## Ni3C (P6322), neutral C interstitial, 24-atom cell
DFT-r2SCAN results
N(E) within ~0.4 eV of E_F: 0.501 states/eV per atom

## hexagonal Ta₅CN₄ (P6̄m2), neutral missing Ta atom (site 1 of 3), 40-atom cell
DFT-r2SCAN results
N(E) within ~0.4 eV of E_F: 0.247 states/eV per atom

## trigonal SnZrNb₂S₈ (P3m1), neutral S-on-Sn antisite, 48-atom cell
r2SCAN+D3(BJ)-ATM results
N(E) within ~0.4 eV of E_F: 0.347 states/eV per atom

## NiSi (Pmmn), Sn substituting for Si, 1 in 16
r2SCAN+SOC results
remark: doubtful: the cells may differ in a second way, such as a distortion that only some of them made, so their differences needn't come from the stated change
N(E) within ~0.4 eV of E_F: 0.291 states/eV per atom

## Ti3Ir2RhIn3 (P-62m)
DFT-HSE06 results
remark: doubtful: the average over energy may be far from the value at the Fermi level itself, and can even change the other way
N(E) within ~0.4 eV of E_F: 0.202 states/eV per atom

## tetragonal CoPdNi₂ (P4/mmm), Zn incorporated on the Co sublattice, 1 in 8
DFT-PBEsol results
N(E) within ~0.4 eV of E_F: 1.222 states/eV per atom
spin polarization P close to the Fermi level: -56.48 %
net magnetic moment of the simulation cell (spin only): 23.64 μB
maximum site-projected spin moment: 1.810 μB

## hexagonal Zr₃N₂S (P6₃/mmc), Br incorporated on the S sublattice, 1 in 6
DFT-PBEsol results
N(E) within ~0.4 eV of E_F: 0.294 states/eV per atom

## tetragonal LaScGa₆ (P4/mmm), neutral missing Sc atom, 32-atom cell
DFT-HSE06 results
N(E) within ~0.4 eV of E_F: 0.387 states/eV per atom

## trigonal Pd₂AuAgSn₄ (P3̄m1), neutral C interstitial, 32-atom cell
DFT-r2SCAN results
N(E) within ~0.4 eV of E_F: 0.366 states/eV per atom

## tetragonal Pd₄AuIn₃ (P4/mmm), neutral Au-on-In antisite (site 2 of 3), 32-atom cell
DFT-PBEsol results
N(E) within ~0.4 eV of E_F: 0.366 states/eV per atom

## orthorhombic Cu₂GeS₃ (Imm2)
r2SCAN+D3(BJ)-ATM results
N(E) within ~0.4 eV of E_F: 0.108 states/eV per atom

## trigonal In₆P₂As₃Sb (P3m1)
DFT-PBEsol results
N(E) within ~0.4 eV of E_F: 0.475 states/eV per atom

## CdIn8 (I4/mmm)
DFT-PBEsol results
N(E) within ~0.4 eV of E_F: 0.425 states/eV per atom

## Sc3Ru2Ni (P4/mmm), neutral H interstitial, 24-atom cell
r2SCAN+SOC results
N(E) within ~0.4 eV of E_F: 0.432 states/eV per atom

## orthorhombic CoRhCu₂Al₄ (Cmm2)
LAK results
N(E) within ~0.4 eV of E_F: 0.132 states/eV per atom

## hexagonal VNbO₄ (P6̄m2), neutral Nb-on-vanadium antisite, 24-atom cell
rVV10 results
N(E) within ~0.4 eV of E_F: 0.435 states/eV per atom
spin polarization P close to the Fermi level: -30.55 %
net magnetic moment of the simulation cell (spin only): 5.17 μB
maximum site-projected spin moment: 0.625 μB

## tetragonal Sr₂Pt₄Zn₃In (P4̄m2), Ga incorporated on the In sublattice, 1 in 4
r2SCAN+D3(BJ)-ATM results
N(E) within ~0.4 eV of E_F: 0.336 states/eV per atom

## trigonal Mo₂Ru₃Co₂ (P3m1)
DFT-r2SCAN results
N(E) within ~0.4 eV of E_F: 0.941 states/eV per atom
spin polarization P close to the Fermi level: -21.50 %
maximum site-projected spin moment: 2.022 μB

## tetragonal Hf₂Si (I4/mcm), Al incorporated on the Si sublattice, 1 in 8
DFT-HSE06 results
N(E) within ~0.4 eV of E_F: 0.349 states/eV per atom

## monoclinic Pt₄S₅Te₃ (Pm)
r2SCAN+rVV10 results
N(E) within ~0.4 eV of E_F: 0.217 states/eV per atom

## orthorhombic V₃B₂ (Cmcm)
DFT-r2SCAN results
N(E) within ~0.4 eV of E_F: 0.566 states/eV per atom

## orthorhombic Sn₂GeSi (Ama2), neutral Ge interstitial, 32-atom cell
optPBE-vdW results
N(E) within ~0.4 eV of E_F: 0.193 states/eV per atom

## cubic Sr₃InO (Pm3̄m)
DFT-r2SCAN results
N(E) within ~0.4 eV of E_F: 0.627 states/eV per atom

## monoclinic Mn₄PAs₃ (Pm)
DFT-r2SCAN results
remark: doubtful
N(E) within ~0.4 eV of E_F: 0.424 states/eV per atom
spin polarization P close to the Fermi level: 9.88 %
maximum site-projected spin moment: 3.762 μB

## trigonal Sr₂Au₃Ga₆ (P31m), neutral missing Sr atom, 33-atom cell
DFT-HSE06 results
N(E) within ~0.4 eV of E_F: 0.354 states/eV per atom

## monoclinic HfZr₃V₄C₆N₂ (Pm)
HISS+SOC results
remark: doubtful: the cells may differ in a second way, such as a distortion that only some of them made, so their differences needn't come from the stated change
N(E) within ~0.4 eV of E_F: 0.288 states/eV per atom

## tetragonal BaRhAl₆ (P4/mmm)
WC results
N(E) within ~0.4 eV of E_F: 0.384 states/eV per atom

## VNiGe (Pnma)
HSEsol results
N(E) within ~0.4 eV of E_F: 0.512 states/eV per atom

## monoclinic TiBi₄ (C2/c), Zr incorporated on the Ti sublattice, 1 in 6
DFT-PBEsol results
N(E) within ~0.4 eV of E_F: 0.769 states/eV per atom

## orthorhombic CaAg₂ (Imma), neutral Ag-on-Ca antisite, 24-atom cell
HSE12 results
N(E) within ~0.4 eV of E_F: 0.314 states/eV per atom

## monoclinic SrPd (P2₁/m)
optB88-vdW results
N(E) within ~0.4 eV of E_F: 0.335 states/eV per atom

## orthorhombic LuNi₂Al₅ (Immm)
GAM results
N(E) within ~0.4 eV of E_F: 0.338 states/eV per atom